Computed values

According to r2SCAN, Y2TeO6 in P321 has a bulk modulus of 131 GPa.
According to PBEsol, Ti₄VB₂S₂ in Cmce, no. 64 has a density of 4.98 g/cm³, an energy above competing phases of 58 meV/atom and a states at Fermi level of 0.57 per eV per atom.
According to HSE06 with spin-orbit coupling where it matters, at 300 K, CdGaAsS in Pmm2, no. 25 (carriers: holes) has a density-of-states mass of the holes in HSE06 of 0.71 mₑ.
At the r2SCAN level, a (112) slab of intermetallic Zr₂CoGa₈ in P4/mmm, no. 123 (spin-paired calculation) shows a work function of 4.25 eV.